We ran HSE06 ΔSCF on r2SCAN+rVV10 geometries on a C atom (bonded to H, 2 C and Zr; one of 5 alike) of intact adsorbed ZrCp(NMe2)3 on amorphous InGaZnO4 with 6.9 OH per nm² (coverage 0.86 per nm²) (remark: its lab check passed, but had no case like this; one small patch, and a learned potential made the glass; the surface is metastable, as it has a lower form; at best metastable, as a reacted form is lower) and found that its C 1s core ionization energy (relative to the vacuum level of the surface with no adsorbate, calibrated using one experimental peak) is 290.21 eV.
When the transition state of the gas-phase ligand exchange Ir(C2H4)2Cp + AlCl3 → Ir(C2H4)2Cl + AlCpCl2 (step 1 of 2 on the singlet surface) is calculated with ωB97X-D3(BJ), the imag. freq. (abs. value) is 124 1/cm and the sum of Hirshfeld charges on the atoms of the first reactant is 0.38 e.
We ran r2SCAN + T-matrix and Boltzmann transport on the C(N) defect in c-boron nitride (charge state -1, free-carrier scattering neglected) (remark: this method missed its lab check on dopants that give free carriers; the defect's scattering is probably a little low) and found that its n_defect for a 10% reduction in κL at 300 K is 6.5e+20 cm^-3.
We ran RPBE//rev-vdW-DF2 on CH₃O on Ni-terminated δ-Ni₂Si(100), indexed with b < a < c (remark: the same calculation in rev-vdW-DF2 missed its lab check) and found that its ΔEf (vs. CH₄(g), H₂O(g), H₂(g)) is 1.06 eV.
We ran PBEsol ΔSCF on r2SCAN+rVV10 geometries on an O atom (in C5H3F6O2; bonded to C, and to Si of the surface; accepting an H bond from O) of reacted hexafluoroacetylacetone (enol) (turned into C5H3F6O2 (with H from the slab, on Si)) on hydrogen-terminated silicon (111) with one hydrogen atom on each outermost silicon atom (adsorbate coverage of 0.87 per nm²) (remark: not checked against measurements; other products may be lower) and found that its core-level O 1s binding-energy shift (relative to O bonded to C in gaseous Hhfac) is -1.94 eV.
When Sc/W co-substituted Pca2₁ HfO₂ (Sc on 6.25% of cation sites, W on 3.12% of cation sites) (mechanically free, single Hf₂₉Sc₂WO₆₄ SQS, monodomain, long axis as 1, polarization as 3, sign of P taken from the fluorite reference) is calculated with r2SCAN+rVV10 (remark: not checked against measurements), the d33 is -2.1 pm/V, the d31 is -3.4 pm/V, the d32 is -1.9 pm/V, the d15 is -2.9 pm/V, the d24 is 6.6 pm/V and the d33,f of a substrate-clamped film along the c axis is -3.63 pm/V.
When an O atom (neighbours Zn at 1.91 Å (which has 5 O), Zn at 2.01 Å (4 O), Zn at 2.04 Å (5 O), Zn at 2.09 Å (4 O); 2.38 Å from the defect) at interstitial H (charge 0; as H on metal; nearest metals Zn at 1.8 Å, Zn at 1.9 Å, Zn at 2.6 Å, Ga at 2.6 Å and Zn at 3.0 Å) in amorphous In-Ga-Zn oxide (In:Ga:Zn = 2:1:3) is calculated with HSE06 on r2SCAN geometries (remark: a learned potential made the glass; the structure isn't a minimum in HSE06; this form is never the stable one in HSE06), the integrated s spin density within the atom's PAW sphere is 0.007 electrons and the p-electron spin moment of the atom within its PAW sphere is 0.095 electrons.
We ran r2SCAN with a full core hole on an O atom (neighbours Ga at 1.78 Å (which has 4 O), Zn at 1.87 Å (4 O), Zn at 1.96 Å (4 O)) in amorphous In-Ga-Zn oxide (In:Ga:Zn = 1:3:2) (defect-free, quenched sample 3, 1 eV broadening, energy scale calibrated to ZnO's measured peak) (remark: not checked against measurements; a learned potential made the glass) and found that its O K-edge absorption cross section at the 1st of 3 peaks is 0.84 Mb, its σ_abs at O K-edge peak 2 of 3 is 1.06 Mb and its absolute height of the 3rd of 3 oxygen K-edge absorption peaks is 0.67 Mb.
When the reaction [C4H9S]* + MoO2Cl2 → Cl* + [C4H9S]MoO2Cl at a full inhibitor layer of butanethiol (bound by BuSH + OH* → C4H9S* + H2O; 4.1 per nm²) on Mo native oxide, modeled as a-MoO₃ with 4.1 OH/nm² (10 Pa gas pressure, 1.46 nm² cell) is calculated with transition-state theory on r2SCAN+rVV10 (remark: not checked against measurements; no saddle was found; one patch of a glass that a learned potential made; the products lie above the transition state; with estimated vibrations), the log10 of net reaction events per site per second at 250 °C, disregarding competing reactions is -8.8, the log10 of net reaction events per site per second at 400 °C, disregarding competing reactions is -5.6 and the log10 of net reaction events per site per second at 550 °C, disregarding competing reactions is -3.5.
We ran harmonic transition-state theory on r2SCAN+rVV10//rev-vdW-DF2 on HCO* decomposition to CH* + O* over Co/Si-terminated CoSi(100) with 13.7 atoms/nm² of predeposited silicon (1.17 nm² of surface per periodic cell) (remark: the same calculation in rev-vdW-DF2 missed its lab check on clean surfaces' barriers; the surface itself rearranges; the barrier may be far too high, as the path may not begin at the reactant's lowest pose; the slab's lower magnetic state isn't used) and found that its 200 °C forward rate constant, log10(k/s⁻¹) is -0.6, its 300 °C forward rate constant, log10(k/s⁻¹) is 1.9 and its 400 °C forward rate constant, log10(k/s⁻¹) is 3.6.
We ran r2SCAN on the F(O)-Hᵢ complex in cubic yttrium oxide (space group Ia3̄) (charge 0, atom: Y with 1 H at 2.18 Å, 5 O at 2.22 to 2.36 Å and 1 F at 2.55 Å, 2.2 Å from the defect) and found that its ground-state Bader charge of Y is 2.18 e and its defect-induced change in the Bader charge on yttrium is -0.02 e.
We ran ωB97M-V//ωB97X-D3(BJ) on the gas-phase dissociative electron attachment e⁻ + Se(NEtMe)(OH) → Se(OH) + NEtMe⁻ (remark: not checked against measurements) and found that its reaction threshold energy from thermochemistry at 0 K is 1.62 eV.
When the gas-phase ligand exchange Ni(acac)2 + BH3 → NiH(acac) + BH2OC(CH3)(CHC(CH3)(O)) (acac: acetylacetonate) is calculated with ωB97M-V//ωB97X-D3(BJ), the Eckart tunneling correction factor for the highest transition state at 100 °C is 1.2, the Eckart tunneling correction factor for the highest transition state at 200 °C is 1.1, the Eckart tunneling correction factor for the highest transition state at 300 °C is 1.1 and the Eckart tunneling correction factor for the highest transition state at 400 °C is 1.
When splitting of chemisorbed TiI₃ into adsorbed TiI₂ and an iodine adatom on Al-terminated Al₃Ti(110) is calculated with rev-vdW-DF2 (remark: this method puts whole depositions too far uphill), the reaction energy for separately adsorbed reactants and products is 0.16 eV.
We ran RPBE on Co at the Mo/SiO₂ coincidence phase boundary, (110) plane of Mo against the O-terminated (0001) plane of α-quartz SiO₂ (areal solute density 1/1.19 nm⁻², commensurate 17:6 surface cells, θ = 4.7°, ε(SiO₂) = -0.9%, -4.3%) (remark: not checked against measurements; an idealized interface, with no sites tried inside the SiO2; the partner has distorted) and found that its E_seg,min (from a bulk Mo substitutional site, negative if bound) is -0.86 eV.
We ran LDA on wurtzite ZnO with Mg on 66.7% of the cation sites ((0001) film at -2% biaxial strain, one quasi-random Mg32Zn16O48 cell, uniform polarization reversal through the layered hexagonal structure) and found that its spontaneous polarization Ps (half the switched charge along c) is 89.6 μC cm⁻².
We ran r2SCAN on the Al vacancy on Al/Sc-terminated L12 Al3Sc(111) (ideal cut) (remark: this method missed its lab check on pure metals' adatoms) and found that its Em is 1.30 eV and its sum of formation and migration energies for diffusion, stoichiometric composition at 300 °C is 2.33 eV.
We ran LC-ωPBE-D3(BJ)/SMD//B3LYP-D4 with no outer waters on the aqueous-phase complexation reaction Hf(OH)₄(H₂O)₂ + C₂H₈O₇P₂ ⇌ Hf(C₂H₅O₇P₂)(OH)(H₂O)₃ + 2 H₂O (ligand, in any protonation state: 1-hydroxyethane-1,1-diphosphonate) (remark: not checked against measurements, and ωB97M-V/SMD's mean absolute error on binding constants is 8.1 log units) and found that its common logarithm of the reaction equilibrium constant at 25 °C is 20.4.
We ran r2SCAN+rVV10 on wurtzite AlN with B on 20.8% of the cation sites (stress-free, one quasi-random Al38B10N48 cell, uniform polarization reversal through the layered hexagonal structure) (remark: not checked against measurements) and found that its transition-state energy for polarization switching, relative to the initial polar state is 319.4 meV per formula unit and its relative energy of the reversed state (initial state = 0, dopants not redistributed) is 0.8 meV per formula unit.
When SiH₂F(a) → SiH₂(a) + F(a) on the Mo(111) facet is calculated with optB88-vdW//rev-vdW-DF2 (remark: the same calculation in rev-vdW-DF2 missed its lab check), the energy barrier for the surface reaction from the adsorbed initial state is 0.41 eV.
When gaseous CH2CN (name: cyanomethyl radical) is calculated with ωB97M-V//ωB97X-D3(BJ), the adiabatic ionization energy is 10.21 eV and the adiabatic electron affinity Eea is 1.55 eV.
We ran HSE06 on r2SCAN geometries on a Zn atom (bonded to 4 O; 3.11 Å from the defect) at interstitial H (charge +1; as a hydroxyl; nearest metals Zn at 2.5 Å, Zn at 2.5 Å, Zn at 2.5 Å, In at 2.6 Å and Zn at 3.1 Å) in non-crystalline In–Ga–Zn oxide with [In]:[Ga]:[Zn] = 1:3:6 (remark: such values missed their lab check; a learned potential made the glass) and found that its C_Q (e²qQ/h) of ⁶⁷Zn is 23.1 MHz.
We ran r2SCAN+rVV10 on Sc-substituted polar orthorhombic ZrO₂ with Sc on 18.8% of cation sites and 4.69% of the O sites vacant to compensate it (mechanically free, single Zr₂₆Sc₆O₆₁ SQS, monodomain, long axis as 1, polarization as 3, sign of P taken from the fluorite reference) (remark: not checked against measurements; a more distorted form of the stress-free polar phase is lower) and found that its C44 is 49 GPa, its C55 is 59 GPa and its C66 is 79 GPa.
When a C atom (bonded to 3 H and O) of intact adsorbed MeOH on pristine iridium (111) substrate (adsorbate coverage of 0.98 per nm²) is calculated with r2SCAN+rVV10, the r(C-H) is 1.09 Å, the r(C-O) is 1.44 Å and the perpendicular height above the outermost heavy atom of the adsorbate-free substrate is 3.1 Å.
We ran PBE0-D3(BJ)//ωB97X-D3(BJ) on gaseous Al(tBu)Cl2 (name: (tert-butyl)dichloroaluminium) and found that its vertical ionization energy is 9.41 eV and its adiabatic ionization energy is 8.47 eV.
We ran r2SCAN on the Va(O)-Va(O) complex in β-gallium oxide (space group C2/m) (at O sites with 3 Ga neighbors (average 1.87 Å) and 3 Ga neighbors (average 1.87 Å), spin moment 1 μB in the +1 charge state and 0 μB in the 0 charge state, with the +1 charge state in a metastable structure) (remark: one charge is never the lowest (negative U); this method missed its lab check) and found that its trap level Et − Ev (+/0) is 1.07 eV and its trap depth Ec − Et (+/0) is 1.95 eV.
We ran HSE06 ΔSCF on r2SCAN+rVV10 geometries on a Cl atom (bonded to O of the surface) of reacted Cl2 (split into Cl (on O) and Cl (on Hf)) on clean monoclinic HfO₂(1̄11) slab (adsorbate coverage of 0.76 per nm²) (remark: its lab check passed, but had no case like this; other products may be lower; less sure, as electrons probably drifted into a level that the hole pulls down) and found that its Cl 2p3/2 core ionization energy (relative to the vacuum level of the surface with no adsorbate, calibrated using one experimental peak) is 206.15 eV.
When the reaction [C5H14NSi]* + AlCl3 → Cl* + [C5H14NSi]AlCl2* at a full inhibitor layer of (dimethylamino)trimethylsilane (bound by SiMe3(NMe2) → SiC5H14N* + ½ H2; 1.9 per nm²) on clean (0001) surface of ruthenium (cell footprint 1.57 nm²) is calculated with r2SCAN+rVV10 (remark: not checked against measurements; from a constrained structure, not a true saddle), the transition-state energy relative to the separated reactants is 0.37 eV and the activation energy Ea referenced to the adsorbed state is 1.83 eV.
When an isolated pair of neutral Co and Pd atoms (lowest electronic state found, relative to the separate atoms) is calculated with scalar-relativistic MP2 (remark: not checked against measurements), the potential energy of interaction with the atoms 0.3 Å apart is 7946.2 eV, the potential energy of interaction with the atoms 0.35 Å apart is 5338.6 eV, the potential energy of interaction with the atoms 0.4 Å apart is 3705.3 eV, the potential energy of interaction with the atoms 0.45 Å apart is 2654.7 eV, the potential energy of interaction with the atoms 0.5 Å apart is 1952.1 eV and the potential energy of interaction with the atoms 0.6 Å apart is 1029.6 eV.
We ran r2SCAN on an O atom (bonded to 2 Ga and 2 Zn; 3.55 Å from the defect) at an O vacancy (charge +2; the missing O was bonded to 1 Ga and 3 Zn; nearest metals Ga at 2.1 Å, Zn at 2.2 Å, Zn at 2.4 Å, Zn at 3.1 Å and Zn at 3.1 Å) in amorphous Ga-Zn oxide (Ga:Zn = 1:2) (remark: such values missed their lab check; a learned potential made the glass) and found that its ¹⁷O quadrupole coupling C_Q (eQV_zz/h) is -2.11 MHz and its electric field gradient asymmetry parameter is 0.52.
When the reaction Al* + 3 F* + C2H6(g) → Al vacancy + AlF2(C2H5)(g) + HF(g) at a top Al atom (originally bonded to 3 O and 3 F) on fluorinated (0001)-oriented alpha-phase Al₂O₃, fluorine areal density 15.3×10¹⁴ cm⁻² (simulation cell with a 1.37 nm² cross-section parallel to the surface) is calculated with r2SCAN+rVV10 (remark: this method missed its lab check on which materials etch), the total reaction energy per atom removed is 6.73 eV.
When an O atom (bonded to 2 In and 1 Ga; 3.56 Å from the defect) at an O vacancy holding one H (charge -1; as H on metal; the missing O was bonded to 1 In and 2 Ga; nearest metals Ga at 1.9 Å, Ga at 2.0 Å, In at 2.2 Å, In at 3.1 Å and Ga at 3.2 Å) in amorphous InGaO_x (In/Ga = 1/1) is calculated with r2SCAN (remark: such values missed their lab check; a learned potential made the glass; it may ionize in a larger cell; metals trap two of the electrons, and in HSE06 such forms are almost never as stable as charge +1), the ¹⁷O quadrupole coupling C_Q (eQV_zz/h) is -2.60 MHz and the electric field gradient asymmetry parameter is 0.52.